r2SCAN+U+rVV10 gives monoclinic Fr3Fe2Br8 [Cm] a Curie Weiss temperature of -29 K.